First-principles data

Q: What does r2SCAN give for Sr₃Nb₄O₈Te in P2₁/m (temperature: 300)?
A: The κL (avg., isotopically pure, 300 K, r2SCAN-BTE) is 8.31 W/(m K), the four-phonon contribution to the total scattering rate of heat-carrying phonons at 300 K (BTE, r2SCAN) is 5.3 % and the phonon MFP at 50% of cumulative κL at 300 K from the Boltzmann transport equation with r2SCAN is 20.3 nm.

Task: estimate the r2SCAN+rVV10 result for SnGe₂Te₃ in P3m1 (remark: without scattering by electrons).
Answer: κL (avg., isotopically pure, 300 K, r2SCAN-BTE) 1.40 W/(m K) and lattice thermal conductivity along the most conductive direction at 300 K (BTE, r2SCAN) 1.97 W/(m K)